DFT results

PBEsol + defect scattering theory predicts that a C interstitial defect paired with a Cu vacancy in Cu₃Al (space group Pmmn) (2b-site Cu vacancy (a shorter than b)) (remark: not checked against measurements) has an average residual resistivity per at.% over crystal directions, dilute limit of 12.2 μΩ cm per at.%.